B3LYP-D4/C-PCM with 12 explicit outer waters run on dication [Cr(NH3)(H2O)5]²⁺ in water, octahedral environment, total spin 2 finished: average Cr–NH3 bond length = 2.128 angstrom, mean Cr–O(aqua) distance = 2.270 angstrom, number of hydrogen bonds donated to outer-sphere water molecules = 11, number of hydrogen bonds donated to the solute by outer-shell water molecules = 4